First-principles data

monoclinic MgCo2V2O8 in C2/m | DFT (r2SCAN) | lattice constant a: 9.888 Å | lattice constant b: 5.909 Å | lattice constant c: 5.762 Å